Calculated properties

* a-InGaZnO4 cooled at a rate of 3 × 10¹² K/s, O atom (bonded to 1 In, 2 Ga and 1 Zn; 3.07 Å from the defect) at interstitial H (charge -1; as H on metal; nearest metals In at 1.8 Å, Ga at 1.9 Å, Ga at 2.5 Å, Ga at 2.8 Å and In at 3.8 Å): DFT-r2SCAN (remark: not checked against measurements; a learned potential made the glass; usually not the lowest form at this charge; includes a lasting rearrangement of the glass; without the cell's charged background, about 0.2 eV higher per unit of positive charge; with the core hole its sign may differ) initial-state ΔBE(O 1s) vs. the O mean in the defect-free film 0.02 eV, initial-state O 1s core-level shift (CLS) from the same atom's binding energy in the pristine structure -0.09 eV